Calculated properties

Q: What does r2SCAN give for an O atom (bonded to 3 In and 1 Zn at 2.09 to 2.19 Å) in amorphous InGaZnO4 (cooled at 270 K/ps) (defect-free, quenched sample 7) (remark: such values missed their lab check; a learned potential made the glass)?
A: The C_Q(¹⁷O) is 1.20 MHz and the η_Q is 0.35.